Calculated properties

With DFT-r2SCAN, we obtain for Sc3Ir2In (P4/mmm) a resistivity times mean free path, ρλ (along c) of 15.55 10⁻¹⁶ Ω m².
With DFT-PBEsol, we obtain for BaPt2Ga2 (I4/mmm) a resistivity times mean free path, ρλ (along c) of 21.97 10⁻¹⁶ Ω m².
With DFT-r2SCAN, we obtain for BaCu3B2 (P6/mmm) a resistivity times mean free path, ρλ (along c) of 12.34 10⁻¹⁶ Ω m².
With DFT-PBEsol, we obtain for RhPtNiAl3 (P3m1) (-4.5% biaxial strain in the (0001) plane, other dimensions held) a resistivity times mean free path, ρλ (along c) of 8.096 10⁻¹⁶ Ω m², an energy relative to the unstrained cell of 87.63 meV/atom and a mean in-plane stress, positive in tension of -26.44 GPa.
Calculations on ScNiGe (P63mc) (on the lattice of ScNiSn) with DFT-r2SCAN yield a resistivity times mean free path, ρλ (along c) of 9.393 10⁻¹⁶ Ω m².
Calculations on Cu2Ga2Ge (P-3m1) (on the lattice of Rh2Ga2Ge) with DFT-PBEsol yield a resistivity times mean free path, ρλ (along c) of 9.399 10⁻¹⁶ Ω m².
With DFT-PBEsol, we obtain for SrZnSi3 (I4mm) a resistivity times mean free path, ρλ (along c) of 55.49 10⁻¹⁶ Ω m².
With DFT-r2SCAN, we obtain for Sc2RhZn3 (R-3m) a resistivity times mean free path, ρλ (along c) of 11.08 10⁻¹⁶ Ω m².
Calculations on BaLu2Ag3 (P4/mmm) with DFT-PBEsol yield a resistivity times mean free path, ρλ (along c) of 26.51 10⁻¹⁶ Ω m².
With DFT-r2SCAN, we obtain for LaZrCu2Sb2 (P-3m1) (on the lattice of LaZrPd2Sb2) a resistivity times mean free path, ρλ (along c) of 14.04 10⁻¹⁶ Ω m².
Calculations on Ca5Ga (P4/mmm) with DFT-r2SCAN yield a resistivity times mean free path, ρλ (along c) of 16.86 10⁻¹⁶ Ω m².
Calculations on LaPt2CuSi2 (P-3m1) (on the lattice of LaPt2PdSi2) with DFT-PBEsol yield a resistivity times mean free path, ρλ (along c) of 19.56 10⁻¹⁶ Ω m².
With DFT-PBEsol, we obtain for TaPd2P2 (P-3m1) (on the lattice of ZrPd2P2) a resistivity times mean free path, ρλ (along c) of 10.78 10⁻¹⁶ Ω m².
Calculations on Hf2GeAs3 (P-4m2) with DFT-r2SCAN (remark: doubtful) yield a resistivity times mean free path, ρλ (along c) of 55.57 10⁻¹⁶ Ω m².
With DFT-r2SCAN, we obtain for In (R-3m) a resistivity times mean free path, ρλ (along c) of 7.064 10⁻¹⁶ Ω m² and an energy relative to the I4/mmm structure of 15.08 meV/atom.
Calculations on Y3PdAg2 (P4/mmm) with DFT-r2SCAN yield a resistivity times mean free path, ρλ (along c) of 12.40 10⁻¹⁶ Ω m².
Calculations on CuGaAl (P4/nmm) with SOGGA yield a resistivity times mean free path, ρλ (along c) of 9.789 10⁻¹⁶ Ω m².
With DFT-r2SCAN, we obtain for TaIrNi (P63/mmc) a resistivity times mean free path, ρλ (along c) of 16.82 10⁻¹⁶ Ω m².
With DFT-PBEsol, we obtain for IrPt (P4/mmm) a resistivity times mean free path, ρλ (along c) of 3.534 10⁻¹⁶ Ω m².
With DFT-r2SCAN, we obtain for KGeO3 (P4mm) (remark: doubtful) a resistivity times mean free path, ρλ (along c) of 121.6 10⁻¹⁶ Ω m².
Calculations on Ta3W2Ti (P3m1) with DFT-r2SCAN yield a resistivity times mean free path, ρλ (along c) of 8.697 10⁻¹⁶ Ω m².
Calculations on Zr2Nb2Pd (I4/mmm) with DFT-r2SCAN yield a resistivity times mean free path, ρλ (along c) of 15.48 10⁻¹⁶ Ω m².
With DFT-r2SCAN, we obtain for CaIr2SiP (I4mm) a resistivity times mean free path, ρλ (along c) of 16.79 10⁻¹⁶ Ω m².
Calculations on Ni2In-type Mg2Sn (P63/mmc) with DFT-r2SCAN yield a resistivity times mean free path, ρλ (along c) of 11.88 10⁻¹⁶ Ω m².
With DFT-PBEsol, we obtain for Hf3ON (R3m) (on the lattice of Hf3CN) a resistivity times mean free path, ρλ (along c) of 8.156 10⁻¹⁶ Ω m².
With DFT-PBEsol, we obtain for Ag2CuZn (P4mm) (on the lattice of Ir2CuZn) a resistivity times mean free path, ρλ (along c) of 8.300 10⁻¹⁶ Ω m².
With DFT-PBEsol, we obtain for Nb2P3 (P-6m2) (remark: doubtful) a resistivity times mean free path, ρλ (along c) of 23.90 10⁻¹⁶ Ω m².
Calculations on BaCaLa2Cu (P4/mmm) with DFT-r2SCAN yield a resistivity times mean free path, ρλ (along c) of 17.05 10⁻¹⁶ Ω m².
With DFT-r2SCAN, we obtain for ScTiN (P-6m2) a resistivity times mean free path, ρλ (along c) of 29.98 10⁻¹⁶ Ω m².
Calculations on Y2Zr2GeSi (P4mm) with DFT-PBEsol yield a resistivity times mean free path, ρλ (along c) of 28.48 10⁻¹⁶ Ω m², a Poisson's ratio (Hill average) of 0.278, a longitudinal speed of sound in a polycrystal of 5.126 km/s, a transverse speed of sound in a polycrystal of 2.842 km/s and an elastic Debye temperature of 335.5 K.
With DFT-r2SCAN, we obtain for LaAgIn3 (I4mm) a resistivity times mean free path, ρλ (along c) of 70.82 10⁻¹⁶ Ω m².
Calculations on MoCo2B2 (I4/mmm) with DFT-r2SCAN yield a resistivity times mean free path, ρλ (along c) of 4.940 10⁻¹⁶ Ω m².